Relaxed structures from a DFT study of these cases:
- an O vacancy with added N near the interface of monoclinic HfO2(001) on amorphous SiO2
- an O vacancy near the interface of monoclinic HfO2(001) on amorphous SiO2

They can include metastable forms and reference structures, such as a clean host or a free molecule. Learned potentials proposed many of the starting structures, and made any amorphous part.

A periodic cell (Hf50NO177Si39, net moment 1 μB), relaxed in r2SCAN:
267
Lattice="11.4649 0 0 0.1224 11.5557 0 0 0 26.6217" pbc="T T T"
O 0.521 4.08 0.05
O 10.483 1.833 0.099
O 2.874 8.647 0.081
O 7.931 8.839 0.111
O 3.442 11.321 0.088
O 1.175 6.73 0.203
O 6.142 4.167 0.301
O 2.769 2.296 0.51
O 9.631 5.298 0.525
O 0.58 9.305 0.509
O 7.445 0.253 0.619
O 5.46 7.017 0.742
Hf 5.67 11.405 0.687
Hf 3.55 6.785 0.931
Hf 9.987 9.017 0.974
Hf 0.77 2.232 1.22
Hf 7.75 4.494 1.242
Hf 9.114 0.788 1.401
Hf 4.716 3.197 1.386
Hf 2.396 10.097 1.549
Hf 0.125 5.584 1.581
O 3.598 4.908 1.742
Hf 6.818 7.992 1.681
O 1.179 0.311 1.772
O 8.3 2.689 1.809
O 5.847 9.731 1.888
O 10.626 7.356 2.002
O 5.464 1.448 2.365
O 10.121 10.691 2.398
O 0.904 3.773 2.538
O 7.739 6.167 2.463
O 3.279 8.351 2.562
O 10.805 1.748 2.739
O 8.608 8.671 2.726
O 6.286 4.022 2.823
O 1.655 6.272 2.835
O 3.848 10.967 2.774
O 3.537 2.861 3.225
O 10.314 5.115 3.226
O 8.132 0.56 3.283
O 1.239 9.738 3.277
O 5.879 7.584 3.494
Hf 0.202 0.005 3.657
Hf 7.136 2.297 3.688
Hf 2.613 4.625 3.697
Hf 9.491 6.973 3.714
Hf 4.826 9.353 3.748
Hf 3.964 1.058 4.023
Hf 1.764 7.935 4.135
Hf 8.659 10.306 4.102
Hf 10.856 3.357 4.152
Hf 6.312 5.691 4.174
O 1.926 0.795 4.399
O 8.851 3.031 4.511
O 4.313 5.402 4.469
O 6.644 10.037 4.457
O 11.219 7.558 4.576
O 5.86 1.316 5.04
O 1.303 3.643 5.092
O 8.217 5.935 5.116
O 10.54 10.556 5.053
O 3.64 8.257 5.162
O 11.141 1.474 5.344
O 4.36 10.731 5.347
O 6.598 3.787 5.385
O 2.059 6.087 5.43
O 8.945 8.395 5.379
O 3.585 2.045 5.891
O 1.355 8.976 5.934
O 8.268 11.31 5.928
O 10.493 4.397 5.951
O 5.951 6.596 6.053
Hf 1.585 1.739 6.283
Hf 8.479 4.045 6.349
Hf 6.268 10.974 6.296
Hf 3.923 6.359 6.383
Hf 10.842 8.632 6.355
Hf 9.885 0.427 6.727
Hf 5.304 2.754 6.713
Hf 3.099 9.66 6.75
Hf 0.767 5.066 6.788
Hf 7.702 7.345 6.784
O 2.12 11.443 7.036
O 4.343 4.534 7.118
O 6.708 9.126 7.087
O 8.972 2.248 7.161
O 11.329 6.876 7.259
O 6.205 1.051 7.681
O 1.638 3.354 7.694
O 10.863 10.284 7.661
O 8.579 5.651 7.768
O 3.994 7.956 7.775
O 4.779 10.529 7.925
O 0.086 1.287 7.956
O 7.011 3.623 7.994
O 2.443 5.913 8.08
O 9.338 8.197 8.05
O 8.794 0.087 8.531
O 4.265 2.45 8.503
O 2.011 9.305 8.543
O 11.13 4.704 8.602
O 6.668 7.046 8.668
Hf 5.67 8.81 8.908
Hf 1.099 11.135 8.895
Hf 7.871 1.885 8.954
Hf 3.319 4.198 8.983
Hf 10.238 6.521 9.078
Hf 4.721 0.614 9.303
Hf 0.117 2.887 9.352
Hf 7.139 5.194 9.412
Hf 9.38 9.854 9.375
Hf 2.494 7.562 9.476
O 2.701 0.326 9.644
O 7.347 9.561 9.741
O 5.108 4.942 9.799
O 9.604 2.414 9.9
O 0.555 7.032 9.977
O 11.28 10.131 10.21
O 6.577 0.912 10.341
O 1.953 3.218 10.273
O 8.984 5.394 10.399
O 4.467 7.757 10.402
O 0.47 1.011 10.569
O 7.298 3.347 10.573
N 5.139 10.32 10.607
O 2.876 5.589 10.72
O 9.727 7.929 10.733
O 4.264 1.791 10.994
O 8.999 10.951 11.134
O 11.173 3.899 11.213
O 2.136 8.766 11.171
Hf 2.354 1.252 11.543
Hf 4.804 5.961 11.543
O 6.765 6.143 11.466
Hf 9.133 3.6 11.605
Hf 0.143 8.237 11.742
Hf 7.073 10.459 11.679
Hf 10.774 11.536 11.847
Hf 1.402 4.628 11.947
Hf 6.006 2.165 11.959
Hf 3.914 9.384 11.981
O 3.126 11.126 12.241
Hf 8.467 7.021 12.358
O 7.589 8.737 12.366
O 4.977 4.003 12.558
O 1.485 6.801 12.636
O 11.038 9.826 12.722
O 9.671 1.662 12.82
O 2.489 3.015 12.79
O 7.29 0.58 12.938
O 4.036 7.499 13.015
O 0.789 0.648 13.134
O 7.595 3.018 13.088
O 9.295 4.937 13.097
O 10.518 7.032 13.162
O 5.516 10.295 13.208
O 4.886 1.372 13.483
Si 3.728 3.714 13.578
O 0.404 4.699 13.641
O 3.143 5.259 13.636
Si 8.277 1.66 13.68
Si 2.703 6.826 13.682
Si 10.55 5.544 13.949
O 1.649 9.83 14.275
Si 5.221 11.516 14.261
O 8.145 6.947 14.355
Si 0.901 11.313 14.474
O 10.844 11.074 15.04
O 3.936 3.222 15.054
O 2.316 7.429 15.125
O 3.973 10.958 15.109
O 8.235 1.641 15.306
O 6.174 0.173 15.454
O 8.97 9.183 15.519
O 10.403 5.379 15.555
Si 1.615 8.828 15.569
O 1.59 0.43 15.722
Si 8.274 7.713 15.747
O 11.521 8.678 15.941
Si 10.363 9.833 15.986
Si 6.921 1.333 16.266
Si 2.957 11.12 16.328
O 6.805 7.863 16.382
O 6.043 2.7 16.485
Si 4.628 3.497 16.478
O 4.723 5.109 16.636
O 2.43 9.619 16.732
O 9.102 6.986 16.974
Si 10.287 5.894 17.083
O 10.241 10.391 17.482
O 3.48 0.316 17.591
O 3.561 2.964 17.558
O 0.218 6.574 17.55
O 4.607 7.656 17.601
O 7.245 0.748 17.741
Si 4.238 6.089 17.848
Si 6.109 8.287 17.758
O 6.326 9.873 17.888
O 2.667 5.954 18.121
O 10.027 4.746 18.243
Si 3.116 1.674 18.405
O 1.536 1.67 18.71
Si 7.052 11.045 18.738
Si 1.257 6.371 18.767
O 5.077 5.556 19.125
O 6.683 7.642 19.146
Si 10.086 10.584 19.066
O 8.49 10.638 19.392
O 10.749 0.373 19.484
O 1.413 7.727 19.616
O 4.01 1.719 19.733
Si 10.739 4.403 19.695
O 0.683 5.205 19.73
Si 0.406 1.468 19.86
O 10.802 9.362 19.86
O 5.964 11.346 19.896
O 11.053 2.849 19.962
Si 6.17 6.364 19.993
O 7.419 5.414 20.318
Si 0.776 8.922 20.473
O 1.848 10.149 20.456
Si 4.854 0.763 20.717
O 9.832 4.856 20.962
O 1.203 1.019 21.224
O 5.427 6.756 21.392
O 5.893 1.678 21.539
Si 8.355 5.006 21.57
Si 2.215 11.25 21.604
O 3.824 11.545 21.594
O 5.23 4.152 21.969
O 0.57 8.485 22.027
O 7.772 3.594 22.18
Si 6.274 2.983 22.387
Si 5.025 5.666 22.519
O 8.305 6.202 22.689
O 1.716 10.61 23.032
O 3.537 5.797 23.075
Si 0.746 9.327 23.398
O 5.995 5.832 23.805
O 6.07 2.477 23.922
O 10.768 9.798 23.936
Si 7.384 6.604 23.981
O 10.124 0.689 24.322
O 7.096 8.164 24.256
O 11.232 2.978 24.411
O 1.701 4.681 24.361
Si 3.215 5.174 24.546
O 8.272 10.403 24.495
O 3.53 1.431 24.588
O 1.326 8.394 24.586
O 10.696 5.493 24.753
Si 9.803 10.753 24.795
Si 4.806 2.432 24.907
O 4.136 3.891 24.934
Si 0.323 4.354 25.061
Si 11.084 1.603 25.2
O 8.127 6.018 25.304
Si 7.262 9.411 25.296
O 1.12 1.06 25.663
O 3.453 6.237 25.682
O 5.931 10.199 25.718
Si 9.671 6.209 25.773
Si 2.753 1.09 25.974
O 10.128 7.719 26.001
Si 1.375 8.213 26.186
O 5.209 1.831 26.379
O 9.97 10.757 26.414

A periodic cell (Hf50NO177Si39, charge +3, net moment 2 μB), relaxed in r2SCAN:
267
Lattice="11.4649 0 0 0.1224 11.5557 0 0 0 26.6217" pbc="T T T"
O 0.531 4.097 0.04
O 10.501 1.845 0.059
O 2.916 8.664 0.092
O 7.934 8.863 0.121
O 3.495 11.346 0.147
O 5.984 4.178 0.167
O 1.241 6.742 0.23
O 2.771 2.291 0.522
O 0.598 9.301 0.49
O 7.431 0.306 0.6
O 9.608 5.276 0.571
Hf 5.682 11.377 0.665
O 5.565 6.822 0.799
Hf 3.598 6.784 0.883
Hf 10 9.016 0.946
Hf 0.75 2.244 1.208
Hf 7.706 4.552 1.179
Hf 9.127 0.8 1.354
Hf 4.565 3.173 1.452
Hf 0.134 5.601 1.574
Hf 2.391 10.09 1.569
O 8.249 2.761 1.72
O 3.526 4.926 1.746
Hf 6.835 8.001 1.681
O 1.176 0.319 1.777
O 5.801 9.713 1.855
O 10.628 7.369 2.007
O 5.399 1.446 2.37
O 10.097 10.705 2.387
O 0.888 3.775 2.539
O 7.758 6.146 2.467
O 3.272 8.329 2.577
O 10.77 1.762 2.709
O 6.228 4.056 2.737
O 8.592 8.672 2.722
O 3.814 10.939 2.843
O 1.594 6.275 2.897
O 8.111 0.597 3.244
O 3.485 2.864 3.249
O 10.327 5.137 3.247
O 1.219 9.74 3.286
O 5.893 7.602 3.493
Hf 0.179 0.013 3.642
Hf 7.095 2.315 3.637
Hf 2.563 4.653 3.729
Hf 9.496 6.979 3.709
Hf 4.807 9.343 3.771
Hf 3.934 1.046 4.045
Hf 10.828 3.366 4.134
Hf 1.745 7.945 4.149
Hf 8.639 10.333 4.071
Hf 6.29 5.699 4.154
O 1.895 0.806 4.409
O 6.62 10.07 4.445
O 8.812 3.05 4.474
O 4.288 5.426 4.463
O 11.207 7.581 4.595
O 5.842 1.341 5.027
O 10.512 10.563 5.045
O 1.269 3.653 5.106
O 8.199 5.941 5.112
O 3.626 8.276 5.195
O 11.102 1.481 5.327
O 6.563 3.815 5.336
O 8.925 8.405 5.381
O 4.355 10.736 5.416
O 2.042 6.093 5.461
O 3.554 2.051 5.899
O 8.242 11.332 5.905
O 10.464 4.385 5.962
O 5.935 6.619 6.043
O 1.345 8.969 5.982
Hf 1.547 1.757 6.275
Hf 8.455 4.045 6.32
Hf 6.266 10.989 6.3
Hf 3.907 6.381 6.38
Hf 10.82 8.649 6.356
Hf 9.857 0.437 6.705
Hf 5.278 2.792 6.67
Hf 7.708 7.331 6.75
Hf 0.728 5.082 6.795
Hf 3.072 9.678 6.79
O 2.067 11.438 7.019
O 4.307 4.567 7.114
O 6.703 9.132 7.092
O 8.916 2.236 7.152
O 11.284 6.894 7.277
O 6.158 1.082 7.664
O 1.608 3.378 7.712
O 10.823 10.301 7.664
O 8.568 5.652 7.757
O 3.967 7.947 7.834
O 0.032 1.314 7.932
O 6.981 3.63 7.962
O 2.407 5.947 8.123
O 9.284 8.214 8.085
O 4.766 10.519 8.054
O 8.722 0.062 8.537
O 4.236 2.516 8.458
O 11.107 4.732 8.615
O 2.018 9.345 8.634
O 6.66 7.025 8.655
Hf 7.825 1.872 8.934
Hf 5.686 8.746 8.851
Hf 1.036 11.171 8.87
Hf 3.283 4.234 8.982
Hf 10.21 6.535 9.09
Hf 4.656 0.724 9.245
Hf 0.062 2.908 9.338
Hf 7.139 5.166 9.386
Hf 9.336 9.86 9.39
O 2.609 0.519 9.531
Hf 2.471 7.572 9.517
O 5.094 4.964 9.781
O 7.164 9.65 9.846
O 9.558 2.423 9.868
O 0.55 7.06 10.005
O 11.22 10.188 10.188
O 1.912 3.226 10.3
O 6.48 0.834 10.365
O 8.963 5.359 10.382
O 7.247 3.307 10.545
O 4.513 7.89 10.548
O 0.41 1.055 10.559
O 2.879 5.605 10.768
O 9.711 7.905 10.763
O 4.224 1.96 10.93
N 4.471 10.718 10.874
O 11.141 3.901 11.212
O 8.996 10.921 11.187
O 2.125 8.734 11.312
Hf 2.316 1.405 11.42
O 6.776 6.123 11.475
Hf 9.102 3.591 11.589
Hf 4.839 5.862 11.566
O 3.498 11.094 11.737
Hf 0.112 8.143 11.822
Hf 7.128 10.441 11.754
Hf 10.795 11.506 11.864
Hf 5.97 2.13 11.964
Hf 1.355 4.618 12.01
Hf 3.879 9.106 12.159
Hf 8.461 6.984 12.411
O 7.635 8.736 12.419
O 4.916 4.009 12.625
O 1.487 6.725 12.736
O 11.068 9.782 12.712
O 9.694 1.624 12.824
O 2.458 2.986 12.81
O 1.053 0.463 12.974
O 7.291 0.549 12.974
O 7.582 2.968 13.05
O 9.232 4.908 13.11
O 4.048 7.267 13.111
O 10.514 6.957 13.177
O 5.508 10.188 13.197
O 4.808 1.2 13.353
Si 8.297 1.64 13.69
Si 3.681 3.655 13.663
O 0.311 4.599 13.655
Si 2.677 6.68 13.823
O 2.992 5.112 13.886
Si 10.485 5.474 14.002
O 1.804 9.734 14.209
Si 5.259 11.439 14.26
O 8.198 6.96 14.388
Si 1.06 11.238 14.395
O 10.987 11.074 14.932
O 4.028 3.036 15.059
O 4.049 10.821 15.113
O 2.362 7.381 15.222
O 8.274 1.639 15.306
O 6.187 0.228 15.422
O 9.043 9.236 15.463
O 1.727 0.412 15.609
O 10.367 5.346 15.599
Si 1.678 8.802 15.591
Si 8.345 7.773 15.765
O 0.107 8.696 15.874
Si 10.441 9.88 15.934
Si 6.961 1.348 16.284
Si 3.037 11.103 16.33
O 6.873 7.94 16.367
O 6.112 2.722 16.514
Si 4.668 3.465 16.492
O 4.706 5.084 16.564
O 2.443 9.634 16.746
O 9.194 7.069 16.981
Si 10.323 5.918 17.124
O 10.343 10.473 17.412
O 0.296 6.553 17.524
O 4.656 7.634 17.542
O 3.554 0.334 17.557
O 3.603 2.965 17.581
O 7.276 0.733 17.734
Si 6.133 8.309 17.742
Si 4.295 6.067 17.814
O 6.287 9.902 17.884
O 2.737 5.935 18.149
O 10.039 4.8 18.294
Si 3.16 1.664 18.419
O 1.579 1.625 18.703
Si 7.081 11.03 18.738
Si 1.317 6.36 18.771
O 5.205 5.533 19.041
Si 10.141 10.589 19.013
O 6.727 7.668 19.118
O 8.54 10.586 19.31
O 10.771 0.377 19.488
O 1.468 7.724 19.607
O 4.06 1.688 19.738
Si 10.78 4.415 19.727
O 0.725 5.213 19.74
O 10.86 9.35 19.775
Si 0.439 1.463 19.858
O 11.104 2.855 19.945
O 6.045 11.349 19.934
Si 6.236 6.378 19.957
O 7.502 5.479 20.347
Si 0.811 8.921 20.446
O 1.882 10.147 20.45
Si 4.896 0.742 20.739
O 9.89 4.846 21.016
O 1.237 1.016 21.224
O 5.439 6.764 21.33
O 5.898 1.668 21.595
Si 8.406 5.012 21.598
Si 2.246 11.244 21.599
O 3.857 11.527 21.606
O 5.235 4.166 21.925
O 0.567 8.501 22.006
O 7.786 3.601 22.167
Si 6.285 3.01 22.37
Si 5.025 5.685 22.456
O 8.347 6.162 22.775
O 3.533 5.849 23.006
O 1.739 10.606 23.033
Si 0.773 9.321 23.383
O 5.968 5.836 23.776
O 6.082 2.583 23.937
Si 7.367 6.565 24.011
O 10.807 9.78 23.979
O 10.155 0.69 24.302
O 7.118 8.132 24.291
O 11.364 2.96 24.382
O 1.632 4.905 24.356
Si 3.187 5.259 24.474
O 8.295 10.398 24.485
O 1.363 8.379 24.577
O 3.626 1.391 24.658
O 3.999 3.9 24.84
O 10.585 5.412 24.767
Si 9.826 10.757 24.779
Si 4.805 2.523 24.886
Si 0.318 4.376 25.046
Si 11.131 1.597 25.164
Si 7.285 9.408 25.278
O 8.042 5.968 25.399
O 3.534 6.277 25.641
O 1.149 1.024 25.669
O 5.951 10.2 25.704
Si 9.617 6.167 25.796
Si 2.765 1.073 25.989
O 10.101 7.668 26.022
Si 1.42 8.218 26.173
O 5.277 2.02 26.402
O 9.964 10.778 26.415

A periodic cell (Hf50NO177Si39, charge -1), relaxed in r2SCAN:
267
Lattice="11.4649 0 0 0.1224 11.5557 0 0 0 26.6217" pbc="T T T"
O 10.491 1.835 0.104
O 0.528 4.083 0.052
O 2.874 8.645 0.086
O 7.933 8.838 0.113
O 3.445 11.322 0.074
O 1.161 6.733 0.195
O 6.16 4.169 0.301
O 2.773 2.299 0.505
O 9.642 5.302 0.525
O 0.582 9.313 0.509
O 7.444 0.25 0.628
Hf 5.665 11.407 0.715
O 5.45 7.018 0.752
Hf 3.541 6.785 0.963
Hf 9.991 9.019 0.985
Hf 0.777 2.235 1.228
Hf 7.764 4.49 1.25
Hf 9.116 0.787 1.41
Hf 4.735 3.199 1.395
Hf 2.406 10.103 1.548
Hf 0.133 5.586 1.591
O 3.616 4.899 1.743
Hf 6.824 7.978 1.686
O 1.189 0.315 1.764
O 8.312 2.687 1.806
O 5.866 9.722 1.887
O 10.63 7.356 1.998
O 5.479 1.448 2.361
O 10.131 10.689 2.394
O 0.917 3.774 2.544
O 7.751 6.163 2.466
O 3.294 8.359 2.558
O 10.815 1.748 2.739
O 8.616 8.667 2.722
O 3.877 10.976 2.743
O 6.298 4.019 2.824
O 1.69 6.276 2.808
O 3.554 2.86 3.23
O 10.331 5.118 3.229
O 8.146 0.562 3.288
O 1.256 9.742 3.268
O 5.89 7.577 3.497
Hf 0.216 0.008 3.66
Hf 7.148 2.3 3.705
Hf 2.625 4.622 3.706
Hf 9.494 6.974 3.724
Hf 4.841 9.353 3.745
Hf 3.979 1.054 4.032
Hf 1.777 7.934 4.135
Hf 8.671 10.302 4.107
Hf 10.866 3.357 4.166
Hf 6.323 5.686 4.191
O 1.943 0.793 4.392
O 6.659 10.028 4.449
O 8.862 3.045 4.501
O 4.326 5.392 4.472
O 11.233 7.552 4.558
O 5.872 1.314 5.034
O 10.558 10.555 5.039
O 1.323 3.639 5.099
O 8.229 5.932 5.12
O 3.655 8.249 5.15
O 11.159 1.473 5.333
O 4.37 10.731 5.315
O 6.608 3.779 5.39
O 2.07 6.081 5.411
O 8.957 8.391 5.372
O 3.601 2.036 5.903
O 1.364 8.967 5.91
O 8.287 11.3 5.923
O 10.508 4.383 5.961
O 5.961 6.589 6.059
Hf 1.599 1.733 6.294
Hf 6.279 10.958 6.298
Hf 8.484 4.06 6.36
Hf 3.931 6.354 6.394
Hf 10.856 8.614 6.351
Hf 9.91 0.418 6.715
Hf 5.319 2.733 6.747
Hf 3.114 9.651 6.741
Hf 0.789 5.061 6.8
Hf 7.698 7.356 6.819
O 2.127 11.437 7.02
O 8.981 2.24 7.123
O 4.374 4.526 7.133
O 6.733 9.136 7.101
O 11.337 6.854 7.234
O 10.888 10.274 7.637
O 6.233 1.028 7.663
O 1.661 3.341 7.71
O 8.592 5.647 7.774
O 4.003 7.957 7.759
O 0.104 1.289 7.948
O 4.77 10.524 7.871
O 7.026 3.625 7.997
O 2.459 5.904 8.041
O 9.374 8.186 8.027
O 8.843 0.09 8.515
O 4.301 2.423 8.55
O 2.009 9.298 8.495
O 11.166 4.704 8.625
O 6.686 7.032 8.693
Hf 7.918 1.879 8.911
Hf 1.095 11.109 8.879
Hf 3.346 4.184 8.985
Hf 5.653 8.835 8.978
Hf 10.244 6.515 9.079
Hf 4.729 0.512 9.329
Hf 0.168 2.888 9.379
Hf 7.108 5.214 9.449
Hf 9.387 9.835 9.361
Hf 2.512 7.556 9.462
O 2.694 0.282 9.649
O 7.442 9.487 9.715
O 9.645 2.446 9.869
O 5.107 4.874 9.862
O 0.542 7.087 9.926
O 11.279 10.116 10.209
O 6.629 0.869 10.257
O 2.026 3.169 10.306
O 8.982 5.389 10.414
O 4.431 7.654 10.365
O 0.453 0.989 10.548
O 7.349 3.307 10.546
N 5.146 10.233 10.494
O 2.831 5.58 10.647
O 9.709 7.918 10.728
O 4.322 1.63 11.079
O 2.125 8.843 11.092
O 8.972 10.963 11.121
O 11.261 3.864 11.269
Hf 2.319 1.214 11.522
O 6.727 6.11 11.519
Hf 9.221 3.627 11.6
Hf 4.712 5.93 11.63
Hf 7.024 10.448 11.58
Hf 0.139 8.262 11.702
Hf 6.133 2.2 11.79
Hf 10.745 11.529 11.829
Hf 3.886 9.506 11.897
Hf 1.564 4.588 12.038
Hf 8.422 7.038 12.363
O 7.541 8.755 12.376
O 3.023 11.169 12.379
O 5.013 3.853 12.504
O 1.475 6.894 12.581
O 11.011 9.835 12.719
O 9.632 1.65 12.798
O 7.195 0.663 12.885
O 2.54 2.886 12.854
O 4.044 7.691 12.982
O 7.607 3.073 13.06
O 9.366 4.926 13.108
O 5.464 10.474 13.143
O 0.679 0.68 13.157
O 10.492 7.074 13.174
O 3.285 5.389 13.287
Si 4 3.092 13.546
O 4.781 1.589 13.624
Si 8.24 1.697 13.643
Si 2.741 6.896 13.583
O 0.492 4.79 13.671
Si 10.6 5.591 13.938
Si 5.03 0.041 14.258
O 1.601 9.852 14.276
O 8.079 6.918 14.36
Si 0.825 11.313 14.469
O 3.877 3.506 15.063
O 2.326 7.431 15.065
O 3.92 11.05 15.114
O 10.782 11.041 15.064
O 8.201 1.673 15.273
O 6.13 0.246 15.418
O 10.419 5.402 15.547
Si 1.604 8.81 15.528
O 8.943 9.128 15.54
O 1.507 0.434 15.732
Si 8.22 7.671 15.753
O 11.513 8.636 15.923
Si 10.342 9.776 15.986
Si 6.892 1.393 16.236
Si 2.881 11.135 16.325
O 6.005 2.753 16.439
O 6.76 7.861 16.406
Si 4.607 3.591 16.483
O 2.41 9.611 16.703
O 4.777 5.172 16.765
O 9.026 6.922 16.983
Si 10.253 5.878 17.075
O 3.541 2.987 17.529
O 10.23 10.309 17.496
O 3.396 0.327 17.599
O 0.145 6.6 17.59
O 7.213 0.799 17.711
O 4.567 7.726 17.654
Si 6.081 8.328 17.775
Si 4.199 6.161 17.914
O 6.322 9.915 17.867
O 2.618 5.998 18.108
O 10.012 4.709 18.224
Si 3.078 1.712 18.385
O 1.501 1.749 18.708
Si 7.035 11.095 18.714
Si 1.208 6.381 18.775
Si 10.068 10.587 19.061
O 6.649 7.707 19.18
O 4.968 5.673 19.251
O 10.749 0.38 19.434
O 8.471 10.696 19.376
O 1.361 7.726 19.641
O 3.977 1.753 19.712
Si 10.709 4.399 19.687
O 0.662 5.188 19.722
Si 0.379 1.486 19.849
O 10.759 9.388 19.914
O 5.946 11.396 19.871
O 10.998 2.846 19.993
Si 6.136 6.444 20.05
O 7.378 5.464 20.32
Si 0.741 8.931 20.494
O 1.824 10.149 20.454
Si 4.824 0.801 20.693
O 9.797 4.89 20.936
O 1.178 1.022 21.206
O 5.849 1.723 21.522
O 5.461 6.833 21.483
O 3.679 0.008 21.566
Si 8.326 5.035 21.557
Si 2.195 11.259 21.592
O 5.22 4.203 21.981
O 0.56 8.491 22.047
O 7.751 3.613 22.153
Si 6.25 3.015 22.381
Si 5.028 5.707 22.566
O 8.287 6.215 22.692
O 1.709 10.625 23.026
O 3.536 5.836 23.107
Si 0.743 9.342 23.411
O 6.065 2.493 23.911
O 5.998 5.831 23.855
O 10.765 9.813 23.942
Si 7.384 6.616 23.999
O 10.118 0.7 24.328
O 7.092 8.175 24.263
O 11.228 2.983 24.415
O 1.703 4.675 24.359
O 8.268 10.411 24.5
O 3.533 1.442 24.584
Si 3.211 5.182 24.566
O 1.332 8.412 24.591
O 10.704 5.501 24.753
Si 9.797 10.763 24.804
Si 4.809 2.44 24.91
O 4.141 3.9 24.932
Si 0.325 4.357 25.067
Si 11.087 1.608 25.206
O 8.141 6.03 25.31
Si 7.259 9.421 25.31
O 1.124 1.06 25.649
O 3.44 6.233 25.71
O 5.929 10.208 25.727
Si 9.685 6.22 25.779
Si 2.755 1.095 25.971
O 10.135 7.731 25.995
Si 1.374 8.218 26.193
O 5.216 1.837 26.376
O 9.969 10.763 26.418
